Simulation summary

Within GGA-PBE, rhombohedral Sn₃SiO₈ (space group R-3, no. 148) (+1.5% equibiaxial strain in (10-10)) is found to have a strain energy per atom of 5.304 meV per atom and an average of the two in-plane principal stresses (tension taken as positive) of 5.558 GPa.

hexagonal ZrSiC₂ (space group P6₃mc, no. 186) (-3% equibiaxial strain in (0001)) was studied in PET-OMAD-S (machine-learned potential), where its strain energy per atom equals 22.36 meV per atom and its average of the two in-plane principal stresses (tension taken as positive) equals -9.707 GPa.

tetragonal HfZrO₄ (HZO) (space group P-4m2, no. 115) (+1.6% [110] uniaxial strain) was studied in GGA-PBE, where its strain energy per atom equals 3.490 meV per atom and its longitudinal stress in uniaxial tension (+) or compression (−) equals 6.413 GPa.

Within PET-MAD-S 1.6 (machine-learned potential), InGaO3 (space group R3c) (+0.8% biaxial strain in the (11-20) plane) is found to have a strain energy per atom of 1.350 meV per atom and an average of the two in-plane principal stresses (tension taken as positive) of 2.381 GPa.

tetragonal WMoO₆ (space group I4/mmm, no. 139) (+1.5% equibiaxial strain in (100)) was studied in SevenNet-l3i5 (machine-learned potential), where its strain energy per atom equals 7.297 meV per atom and its average of the two in-plane principal stresses (tension taken as positive) equals 5.302 GPa.

hexagonal Rb₅CuSe₃ (space group P-62m, no. 189) (+2% equibiaxial strain in (11-20)) was studied in r²SCAN, where its strain energy per atom equals 1.648 meV per atom and its average of the two in-plane principal stresses (tension taken as positive) equals 0.322 GPa.

Within PET-OMAD-S (machine-learned potential), tetragonal GeTiO₄ (space group P-42₁m, no. 113) (+1.6% equibiaxial strain in (001), other strain components zero) is found to have a strain energy per atom of 6.741 meV per atom and an average of the two in-plane principal stresses (tension taken as positive) of 6.519 GPa.

α-copper indium diselenide (+2.4% equibiaxial strain in (100), other strain components zero) was studied in LDA, where its strain energy per atom equals 11.61 meV per atom and its average of the two in-plane principal stresses (tension taken as positive) equals 3.056 GPa.

tetragonal Ba₂TiSnO₆ (space group P4/mmm, no. 123) (+2.4% equibiaxial strain in (001)) was studied in rigid-ion Morse (force field), where its strain energy per atom equals 11.67 meV per atom and its average of the two in-plane principal stresses (tension taken as positive) equals 5.570 GPa.

Within r2SCAN+D3(BJ), spinel ZnSc₂O₄ (-1% equibiaxial strain in (001)) is found to have a strain energy per atom of 1.855 meV per atom and an average of the two in-plane principal stresses (tension taken as positive) of -2.550 GPa.

tetragonal Na₂TaNbO₆ (space group P4/mmm, no. 123) (+1.2% [110] uniaxial strain) was studied in LDA, where its strain energy per atom equals 1.296 meV per atom and its longitudinal stress in uniaxial tension (+) or compression (−) equals 2.886 GPa.

rhombohedral CaLa₂HfZn₄ (space group R-3m, no. 166) (+2% uniaxial deformation along [0001], cell otherwise fixed) was studied in MACE-MPA-0 (machine-learned potential), where its strain energy per atom equals 2.538 meV per atom and its longitudinal stress in uniaxial tension (+) or compression (−) equals 1.660 GPa.

Within GGA-PBE, Sn2STe (space group Cm) (-3% uniaxial strain along [100]) is found to have a strain energy per atom of 3.454 meV per atom and a longitudinal stress in uniaxial tension (+) or compression (−) of -0.548 GPa.

orthorhombic TiTaNbN₃ (space group Imm2, no. 44) (+2.4% equibiaxial strain in (010)) was studied in SevenNet-0 (machine-learned potential), where its strain energy per atom equals 19.05 meV per atom and its average of the two in-plane principal stresses (tension taken as positive) equals 10.95 GPa.

Within GFN1-xTB (tight binding), monoclinic GeSi₂N₄ (space group P2₁/m, no. 11) (-2% equibiaxial strain in (001)) is found to have a strain energy per atom of 9.115 meV per atom and an average of the two in-plane principal stresses (tension taken as positive) of -6.293 GPa.

rhombohedral InGaSe₂ (space group R3m, no. 160) (+4.5% uniaxial deformation along [1-100], cell otherwise fixed) was studied in PET-OMAD-S+D3(BJ) (machine-learned potential), where its strain energy per atom equals 11.82 meV per atom and its longitudinal stress in uniaxial tension (+) or compression (−) equals 3.257 GPa.

Within PET-OMat-S (machine-learned potential), zircon gadolinium vanadate (-2% equibiaxial strain in (110)) is found to have a strain energy per atom of 6.292 meV per atom and an average of the two in-plane principal stresses (tension taken as positive) of -3.554 GPa.

Within CHGNet 0.3.0 (machine-learned potential), B1 lead telluride (-0.75% [111] uniaxial strain) is found to have a strain energy per atom of 0.077 meV per atom and a longitudinal stress in uniaxial tension (+) or compression (−) of -0.092 GPa.

Within GGA-PBE, orthorhombic ZrTiPb₂ (space group Pmma, no. 51) (+3% uniaxial deformation along [100], cell otherwise fixed) (remark: doubtful) is found to have a strain energy per atom of 7.840 meV per atom and a longitudinal stress in uniaxial tension (+) or compression (−) of 3.471 GPa.

orthorhombic LiHS (lithium hydrosulfide) (space group Pmc2₁, no. 26) (-3% uniaxial deformation along [010], cell otherwise fixed) was studied in MACE-MPA-0 (machine-learned potential), where its strain energy per atom equals 2.032 meV per atom and its longitudinal stress in uniaxial tension (+) or compression (−) equals -1.407 GPa.

orthorhombic PbZrO₃ (PZO) (space group Amm2, no. 38) (-1% equibiaxial strain in (001)) was studied in PET-OMat-S (machine-learned potential), where its strain energy per atom equals 2.364 meV per atom and its average of the two in-plane principal stresses (tension taken as positive) equals -2.533 GPa.

Within GGA-PBEsol, trigonal In₂GaTe₂Se (space group P3m1, no. 156) (-4.5% equibiaxial strain in (0001), other strain components zero) (remark: doubtful) is found to have a strain energy per atom of 42.27 meV per atom.

monoclinic NiPdGeSi (space group Pm, no. 6) (-2% equibiaxial strain in (100)) was studied in MACE-MPA-0 (machine-learned potential), where its strain energy per atom equals 6.861 meV per atom and its average of the two in-plane principal stresses (tension taken as positive) equals -3.946 GPa.

A sheet of TaWS2Se2 (+1.6% uniaxial strain in its plane, at right angles to a shortest lattice vector) was studied in PET-OMat-S (machine-learned potential), where its strain energy per atom equals 2.086 meV per atom and its uniaxial stress (tension positive) equals 1.313 N/m.